GGA-PBE gives the Fe2CaPAs(1 0 0) surface (I4mm) (film 5.7 angstroms in thickness) (remark: doubtful: it includes the strain energy of another functional's geometry) a specific surface energy of 1.75 J/m2.